Computed values

crystal  space group  theory  result
Ag2Pb2NpO6  C2/m  r²SCAN+U  site moments (Np) 0.88 μB
CuBaIO$_{6}$  #149  r2SCAN  sizes of spin moments (with spin-orbit coupling, Cu) 1.00 μB; sizes of spin moments (with spin-orbit coupling, O) 0.14 μB
KAuZrTe2Se  P21/m  r²SCAN+rVV10  electrons per atom (filled shells, Te 5s) 1.8; band centre from the valence band top (filled shells, Te 5s) -11.53 eV; electrons per atom (filled shells, Te 5p) 4.6; band centre from the valence band top (filled shells, Te 5p) -2.91 eV; electrons per atom (filled shells, Se 4p) 4.7; band centre from the valence band top (filled shells, Se 4p) -3.72 eV
PtBiSrO$_{6}$  #149  r2SCAN  mean Bader charge (Sr) 1.70 e; mean Bader charge (Bi) 2.49 e; mean Bader charge (Pt) 1.87 e; mean Bader charge (O) -1.01 e
Sc$_{4}$PS$_{3}$  #65  r2SCAN  states at the Fermi level per eV per atom of its element (Sc 3d) 0.78; states at the Fermi level per eV per atom of its element (P 3p) 0.055; states at the Fermi level per eV per atom of its element (S 3p) 0.064
Ga$_{2}$Ba$_{5}$Se$_{8}$  #64  r²SCAN+rVV10  shear modulus 20.7 GPa; Young's modulus 52.3 GPa; Poisson ratio 0.26; density 5.40 g/cm³; hydrostatic bulk modulus 36.8 GPa; universal anisotropy index 0.17
NbSe$_{2}$  #166  r²SCAN+rVV10  interband ε2 (0.5 eV) 16; interband ε2 (0.75 eV) 14; interband ε2 (1 eV) 17; interband ε2 (1.25 eV) 13; interband ε2 (1.5 eV) 7.2; interband ε2 (2 eV) 3.7
Os$_{2}$La$_{5}$O$_{12}$  #12  r2SCAN  energy above hull 44 meV/atom; cohesive energy 6.56 eV/atom; density 7.30 g/cm³; formation energy with spin-orbit coupling -2.886 eV/atom
Zr3Co8Pt  R3m  r2SCAN  resistivity times mean free path along worst axis 26.2 ×10⁻¹⁶ Ω m²; spin polarisation of current 69 %
V$_{3}$SBr$_{4}$Cl$_{3}$  #8  r²SCAN+U+rVV10  mean Bader charge (V) 1.65 e; mean Bader charge (S) -0.92 e; mean Bader charge (Br) -0.55 e; mean Bader charge (Cl) -0.61 e
Fr$_{4}$PdP$_{2}$O$_{8}$  #2  r2SCAN  mean Bader charge (Fr) 0.90 e; mean Bader charge (Pd) 0.79 e; mean Bader charge (P) 3.82 e; mean Bader charge (O) -1.50 e
Dy$_{2}$GeO$_{5}$  #15  r2SCAN  electron effective mass 0.45 electron masses
Au$_{10}$Pd$_{2}$Ba  #69  r2SCAN  volume 19.2 Å³ per atom
RhNiBa$_{2}$O$_{6}$  #225  r²SCAN+U  elastic constant (C11) 218 GPa; elastic constant (C12) 100 GPa; elastic constant (C44) 86.4 GPa
Cs2Au2GeS4  Fddd  r²SCAN+rVV10  mean Bader basin volume (Cs) 36.4 Å³; mean Bader basin volume (Au) 28.1 Å³; mean Bader basin volume (Ge) 12.7 Å³; mean Bader basin volume (S) 29.0 Å³
ScMnFeC2  I-4m2  r2SCAN  mean Bader basin volume (Sc) 10.0 Å³; mean Bader basin volume (Mn) 8.9 Å³; mean Bader basin volume (Fe) 9.5 Å³; mean Bader basin volume (C) 11.3 Å³